When a two-atom system of uncharged Be and Ne in free space (spin treatment: unrestricted, state: lowest found) is calculated with scalar-relativistic Hartree-Fock (remark: unlike r2SCAN's), the net number of unpaired spins at a separation of 0.07 Å is 2, the net number of unpaired spins at a separation of 0.15 Å is 2 and the net number of unpaired spins at a separation of 0.45 Å is 2.
We ran scalar-relativistic r2SCAN on an isolated pair of neutral Si and V atoms (lowest electronic state found, spin-unrestricted) and found that its net number of unpaired spins at a separation of 0.45 Å is 1, its net number of unpaired spins at a separation of 0.5 Å is 1, its net number of unpaired spins at a separation of 0.6 Å is 1, its net number of unpaired spins at a separation of 0.7 Å is 3, its net number of unpaired spins at a separation of 0.9 Å is 3 and its net number of unpaired spins at a separation of 1 Å is 3.